DFT results

| Formula | Case | Functional | Remark | Bader charge of the Al atom [e] |
|---|---|---|---|---|
| Al on Ti's site in a stack of monoclinic HfO2(010) between TiN(001) electrodes with 3.7 more O per nm² | in the electrode's outer plane at interface 1, at a site bonded to 5 N + 1 O, 9.4×10¹³ per cm² | LAK | one site in one model | 2.55 |